ωB97X-D3(BJ) predicts that gaseous NbCl5(NHMe2) (name: pentachloro(dimethylamine)niobium) has a shortest center-to-ligand Nb-Cl distance of 2.254 angstrom, a center-to-ligand d$_{max}$(Nb–Cl) of 2.331 angstrom, a r(Nb-N) of 2.380 angstrom, a smallest Cl–Nb–Cl valence angle of 89 degrees, a largest chlorine–niobium–chlorine bond angle of 166 degrees and a smallest angle subtended at niobium by its chlorine and nitrogen neighbours of 80 degrees.